{"formula": "orthorhombic TiSi2 (titanium silicide)", "sg": "#70", "case": "substitutional La on the Si site, rich limits set by the pure elements or spontaneous vacancies, ignoring other compounds", "xc": "optB86b-vdW on r2SCAN geometries", "remark": "not checked against measurements; may not be converged with the cell's size", "dissolution energy of La from bulk La (Ti-rich) [eV]": 2.11, "dissolution energy of La from bulk La (Si-rich) [eV]": 2.94}
{"formula": "Cu_i in amorphous Mo2C", "case": "relaxed from the largest voids, mean over sites", "xc": "DFT (r2SCAN)", "remark": "not checked against measurements; a learned potential made the glass", "E_sol (ref. bulk Cu) [eV]": 1.18}
{"formula": "Mo_i in amorphous Ta2O5", "case": "charge 0, mean over cells' lowest sites", "xc": "PBEsol on r2SCAN geometries", "remark": "not checked against measurements; a learned potential made the glass", "E_sol (ref. bulk Mo) [eV]": 2.61, "solution energy with a gas-phase Mo atom as reference [eV]": -4.50}
{"formula": "amorphous-phase SiO2", "case": "one Kr atom, at one cell's lowest site, centred 3.54 Å from the nearest atom of the undisturbed glass, closest contact Kr to O 3.55 Å", "xc": "PBE0-D3(BJ) on r2SCAN+rVV10 geometries", "remark": "not checked against measurements; a learned potential made the glass", "E_sol (vs. free gas, < 0 if bound) [eV]": -0.37}